First-principles data

r²SCAN gives intermetallic ZnZrNi₂ (P4/mmm) an E_form of -0.3 eV per atom.
r²SCAN gives InGa₂B₂As₅ (Imm2) an E_form of -0.1 eV per atom.
HSE06 predicts that intermetallic V₂Ga₃ (C2/m) has an E_form of -0.2 eV per atom.
rev-vdW-DF2 predicts that K₂TlIn₃Br₆ (potassium thallium indium bromide) (C2) (remark: doubtful: it includes the strain energy of another functional's geometry) has an E_form of -1.3 eV per atom.
AM05 predicts that intermetallic NbPdGa (I4mm) has an E_form of -0.5 eV per atom.
r²SCAN gives Ba₂H₂O₂ClBr (P3m1) an E_form of -2.3 eV per atom.
r2SCAN+D4 gives BaSrBiSbO6 (Cm) an E_form of -2.3 eV per atom.
PBEsol gives Zn2SeTe (I-42d) an E_form of -0.5 eV per atom.
HSE06 predicts that intermetallic TiAu₂Cd (Fm-3m) (remark: doubtful: it includes the strain energy of another functional's geometry) has an E_form of -0.3 eV per atom.
PET-OMAD-S (machine-learned potential) predicts that Mg2Y3Sc (P4/mmm) has an E_form of 0.0 eV per atom.
HSE06 predicts that TiNi2Ge (P63/mmc) (remark: doubtful: it includes the strain energy of another functional's geometry) has an E_form of -0.6 eV per atom.
SOGGA predicts that AgAu2Al (P63/mmc) has an E_form of -0.2 eV per atom.
MACE-MPA-0 (machine-learned potential) predicts that PbSn₃Te₃Se (Amm2) has an E_form of -0.4 eV per atom.
LDA gives intermetallic YLa₂Ga₃ (P4/mmm) an E_form of -0.6 eV per atom.
MACE-MPA-0 (machine-learned potential) predicts that Ba₂LiAgP₂ (barium lithium silver phosphide) (C2/m) has an E_form of -0.8 eV per atom.
SCAN predicts that intermetallic NbRuIr₂ (P4/mmm) has an E_form of -0.6 eV per atom.
PBEsol predicts that Ga3AlBP5 (Imm2) has an E_form of -0.3 eV per atom.
AM05 predicts that MgScSi₂ (magnesium scandium silicide) (P4/mmm) has an E_form of -0.4 eV per atom.
MACE-MPA-0 (machine-learned potential) predicts that HfTiO (hafnium titanium oxide) (P3m1) has an E_form of -1.8 eV per atom.
LDA gives Mo₃SnS₇Se (P3m1) an E_form of -0.8 eV per atom.
PET-OMAD-S (machine-learned potential) gives Ta₂GaSi (tantalum gallium silicide) (R3m) (remark: doubtful: it relaxed to a cell whose proportions differ from the given one's by over 8%) an E_form of 0.0 eV per atom.
optB88-vdW gives Mg2Zn3CdSe4Te2 (P1) (remark: doubtful: it includes the strain energy of another functional's geometry) an E_form of -0.8 eV per atom.
PBEsol gives ordered PbS₀.₂Te₀.₈ (R3m) an E_form of -0.2 eV per atom.
Experimentally, SrWO4 (I41/a) has a formation enthalpy of -393 kcal/mol (298 K). PBEsol gives scheelite SrWO4 (I41/a) an E_form of -2.7 eV per atom.